First-principles data

Si at the Σ7 (0001) twist grain boundary in hcp Ru, 0.75 solute atoms per nm²
functional: r2SCAN meta-GGA
remark: this method missed its lab check
segregation energy at the most stable site, relative to the most stable site in bulk Ru (negative = bound): -0.62 eV